With optB88-vdW//r²SCAN+rVV10, we obtain for the reaction N-H* + MoCl5 → N-MoCl4* + HCl on AlN(0001) with 75% of the surface Al atoms bearing NH$_{2}$ and 25% bearing NH$_{3}$ (lateral cell area: 1.00 nm²) (remark: r2SCAN+rVV10 missed its lab check on barriers; a lower path may exist; a proton moves first, over the path's highest saddle; the polar slab has an unscreened field) a transition-state energy of a proton's move on adsorption (relative to the separated reactants) of -0.22 eV.